First-principles data

formula & space group & method & result \\
\hline
AlCr$_{3}$Mn$_{2}$S$_{8}$ & R$\bar{3}$m & r2SCAN meta-GGA & effective mass of electrons in the (001) plane 1.4 m0; electron mass parallel to the c-axis 45 m0 \\
CsMn2P6O18 & P-1 & HSE06 hybrid DFT & theoretical E$_{gap}$ 1.7 eV \\